First-principles data

| Compound | Symmetry | Case | Functional | net μ_spin per cell [μ_B] | Largest single-site spin moment (m_max) [μ_B] |
|---|---|---|---|---|---|
| defect chalcopyrite ZnGa2S4 | I-4, No. 82 | N incorporated on the S sublattice, 1-in-20 replacement | DFT-LDA | 1 | 0.700 |